r2SCAN gives Y3Sc7Ni4 (C2/m) a closest Sc–Ni contact distance of 2.52 angstrom and a closest Y–Ni contact distance of 3.00 angstrom.
r2SCAN+rVV10 gives orthorhombic Sr2CaP4 (No. 43) a P–P nearest-neighbor distance of 2.23 angstrom, a closest Ca–P contact distance of 2.89 angstrom and a closest Sr–P contact distance of 3.07 angstrom.
r2SCAN predicts that monoclinic BaAt2O7H2 (No. 15) has a closest O–H contact distance of 0.98 angstrom, a closest At–O contact distance of 1.92 angstrom and a closest Ba–O contact distance of 2.66 angstrom.
r2SCAN gives tetragonal Ti5Ru4Cu (No. 123) a closest Ti–Ru contact distance of 2.64 angstrom and a closest Ti–Cu contact distance of 2.66 angstrom.
r2SCAN gives monoclinic CsIr(SO4)2 (No. 12) a closest S–O contact distance of 1.45 angstrom, a closest Ir–O contact distance of 2.04 angstrom and a closest Cs–O contact distance of 3.17 angstrom.
r2SCAN predicts that tetragonal Y2TiPt3Ge4 (No. 115) has a closest Pt–Ge contact distance of 2.46 angstrom, a closest Ti–Ge contact distance of 2.58 angstrom and a closest Y–Ge contact distance of 3.16 angstrom.
r2SCAN predicts that hexagonal CaMgIn (No. 194) has a closest Mg–In contact distance of 2.92 angstrom and a closest Ca–Mg contact distance of 3.44 angstrom.
r2SCAN predicts that Nb2FePtSn2 (I-42d) has a closest Nb–Fe contact distance of 2.58 angstrom, a closest Fe–Sn contact distance of 2.60 angstrom and a closest Pt–Sn contact distance of 2.68 angstrom.
r2SCAN+rVV10 predicts that orthorhombic Tl2BiSbS4 (No. 74) has a closest Sb–S contact distance of 2.80 angstrom, a closest Bi–S contact distance of 2.85 angstrom and a closest Tl–S contact distance of 3.08 angstrom.
r2SCAN+rVV10 predicts that cubic Sr3Pd3Bi4 (No. 220) has a closest Pd–Bi contact distance of 2.85 angstrom and a closest Sr–Pd contact distance of 3.16 angstrom.
r2SCAN+rVV10 gives orthorhombic Rb2USe2S2 (No. 71) a closest U–S contact distance of 2.42 angstrom, a closest U–Se contact distance of 2.77 angstrom and a closest Rb–S contact distance of 3.29 angstrom.
r2SCAN gives tetragonal BaMg2PtZn (No. 107) a closest Pt–Zn contact distance of 2.62 angstrom, a closest Mg–Pt contact distance of 2.73 angstrom and a closest Ba–Zn contact distance of 3.42 angstrom.
r2SCAN+rVV10 gives CsPuCl4 (P21/c) a closest Pu–Cl contact distance of 2.65 angstrom and a closest Cs–Cl contact distance of 3.41 angstrom.
r2SCAN gives Hf3CuAl3Ge2 (P-62m) a closest Cu–Al contact distance of 2.50 angstrom, a closest Al–Ge contact distance of 2.62 angstrom and a closest Hf–Cu contact distance of 2.64 angstrom.
r2SCAN predicts that Zr2PdCu (P4/mmm) has a closest Zr–Cu contact distance of 2.86 angstrom and a closest Zr–Pd contact distance of 2.86 angstrom.
r2SCAN predicts that tetragonal Ti2Pd2GaSb (No. 122) has a closest Ti–Pd contact distance of 2.55 angstrom, a closest Pd–Ga contact distance of 2.60 angstrom and a closest Pd–Sb contact distance of 2.65 angstrom.
r2SCAN+rVV10 gives cubic La4O (No. 221) a closest La–O contact distance of 2.58 angstrom and a La–La nearest-neighbor distance of 3.65 angstrom.
r2SCAN predicts that orthorhombic La3Au4Al4 (No. 71) has a closest Au–Al contact distance of 2.55 angstrom and a closest La–Au contact distance of 3.31 angstrom.
r2SCAN gives rhombohedral LuZnPO (No. 166) a closest Lu–O contact distance of 2.20 angstrom and a closest Zn–P contact distance of 2.34 angstrom.
r2SCAN predicts that tetragonal Ba2PdGa4Ge3 (No. 115) has a closest Ga–Ge contact distance of 2.61 angstrom, a closest Pd–Ga contact distance of 2.61 angstrom and a closest Ba–Pd contact distance of 3.48 angstrom.
r2SCAN+rVV10 gives Hg2HfCl5 (P-1) a closest Hf–Cl contact distance of 2.40 angstrom and a Hg–Hg nearest-neighbor distance of 2.66 angstrom.
r2SCAN predicts that orthorhombic Tb2Al (No. 62) has a closest Tb–Al contact distance of 3.07 angstrom.
r2SCAN gives monoclinic NiAu8Zn2 (No. 12) a closest Au–Zn contact distance of 2.71 angstrom and a closest Ni–Au contact distance of 2.71 angstrom.
r2SCAN+rVV10 gives monoclinic Ba6BiP3 (No. 11) a closest Ba–P contact distance of 3.12 angstrom and a closest Ba–Bi contact distance of 3.61 angstrom.